Simulation summary

crystal  case  method  energy relative to the unstrained cell [meV/atom]  mean in-plane stress, positive in tension [GPa]
zinc-blende SiGe  -1.2% (110) biaxial strain  GFN1-xTB (tight binding)  3.244  -1.834